| Formula | Space group | System | Theory | Calculated band gap [eV] | experiment |
|---|---|---|---|---|---|
| Cr$_2$Pt$_6$B | - | (111) thin film, slab thickness of about 14 Å, surface indexed in the ordered cell | DFT-HSE06 | 0.00 | - |
| Hf$_5$NbIn$_2$(100) slab | I4/mmm | 6.5 Å thick | DFT-HSE06 | 0.00 | - |
| Al$_3$B$_2$As$_5$ | Imm2 | - | DFT (LDA) | 0.60 | - |
| LaRhNiSnSb(100) slab | P4/nmm | 6.6 Å thick | HSE12s+SOC | 0.00 | - |
| InAlTe$_3$ | R3m | - | vdW-DF3-opt1 | 0.00 | - |
| WPd$_3$Cu$_2$(110) slab | P4/mmm | 5.9 Å thick | DFT-r2SCAN | 0.00 | - |
| Ge$_2$SnF$_8$ | C2/m | - | rev-vdW-DF2 | 3.12 | - |
| LiTlCl$_4$ | C2/m | atomically thin sheet, 1L nanosheet | HSE06+D3 | 3.67 | - |
| Mg4In3 | P63/m | - | HISS | 0.00 | - |
| NbAu$_4$ | - | (0001) thin film, slab thickness ca. 12 Å, Miller indices {111} referred to the underlying cubic lattice | DFT-r2SCAN | 0.00 | - |
| RuNiGeSi | P2$_1$ | - | DFT-r2SCAN | 0.00 | - |
| barium metatantalate (BaTa$_2$O$_6$) | C2/m | - | DFT-HSE06 | 5.62 | BaTa2O6 (orthorhombic): band gap = 4.1 eV |
| TiPdNiAu | I-4m2 | - | r²SCAN+rVV10 | 0.00 | - |
| MnIr$_5$(010) slab | Cmmm | 5.7 Å thick | DFT-HSE06 | 0.00 | - |
| Mg$_3$Ru(100) slab | I4/mmm | 8.2 Å thick | HISS | 0.00 | - |
| FrGaSSe(100) slab | P-1 | 11.1 Å thick | HLE16 | 3.18 | - |
| WMo$_4$Se$_{10}$ | Cm | atomically thin sheet, 2 monolayers | HSE06+D3(BJ) | 1.70 | bulk Mo0.8W0.2Se2 (alloy, P63/mmc): smallest direct gap = 1.55 eV (single crystal, 300 K, A exciton transition energy, exciton binding not added, piezoreflectance) |
| IrGa$_2$(10-10) slab | P-62m | 12.3 Å thick | GAM | 0.00 | - |
| Zr$_2$Ni$_3$CuGa$_2$(11-20) slab | P3m1 | 4.1 Å thick | DFT-r2SCAN | 0.00 | - |
| Pd$_3$Ge$_4$(11-20) slab | R-3m | 9.8 Å thick | DFT-HSE06 | 0.00 | - |
| InGa$_4$NAs$_4$(010) slab | Cm | 7.8 Å thick | DFT-r2SCAN | 1.40 | - |
| Ni$_3$Si$_4$ | R-3m | - | DFT-HSE06 | 0.00 | - |
| CoPtNiSi3 | R3m, no. 160 | - | rMS-RPBEl | 0.00 | - |
| PrGeSi | Imma | - | PBEsol+U+SOC | 0.00 | - |